Simulation summary

the gas-phase dissociative ionization e⁻ + MoOBr → MoO + Br⁺ + 2 e⁻ by r²SCAN-D4//ωB97X-D3(BJ) (remark: not checked against measurements) => thermochemical threshold energy at 0 K 15.93 eV
e + RuO4 → O + RuO3+ + 2e (dissociative ionization, gas phase) by PBE0-D3(BJ)//ωB97X-D3(BJ) (remark: not checked against measurements; the double hybrid and the other functionals disagree) => thermochemical threshold energy at 0 K 14.63 eV
gas-phase DEA reaction NbF2Cl + e⁻ → NbFCl + F⁻ by ωB97M-V//ωB97X-D3(BJ) (remark: not checked against measurements) => thermochemical threshold energy at 0 K 2.58 eV
gas-phase dissociative ionization e⁻ + AlCl2(NEtMe) → AlCl(NEtMe) + Cl⁺ + 2 e⁻ by r²SCAN-D4//ωB97X-D3(BJ) (remark: not checked against measurements) => thermochemical threshold energy at 0 K 18.01 eV
process Ir(O2CH)2(g) + e⁻ → Ir(O2CH)(g) + O2CH⁺(g, rearranged) + 2e⁻ by CCSD(T)//ωB97X-D3(BJ) (remark: not checked against measurements; a ground state's spin is unsure) => thermochemical threshold energy at 0 K 12.65 eV
gas-phase dissociative attachment (e + InF3(C2H4) → F + InF2(C2H4)⁻, anion made up of weakly associated fragments) by B2GP-PLYP-D3(BJ)//ωB97X-D3(BJ) (remark: not checked against measurements) => thermochemical threshold energy at 0 K 1.61 eV
gas-phase dissociative ionization e⁻ + GeMe3(NC4H8) → GeMe3⁺ + NC4H8 + 2 e⁻, ligand: pyrrolidino by ωB97M-V//ωB97X-D3(BJ) (remark: not checked against measurements) => thermochemical threshold energy at 0 K 9.45 eV
the gas-phase ion-pair formation e⁻ + TaO2F → TaOF⁺ + O⁻ + e⁻ by PBE0-D3(BJ)//ωB97X-D3(BJ) (remark: not checked against measurements) => thermochemical threshold energy at 0 K 13.43 eV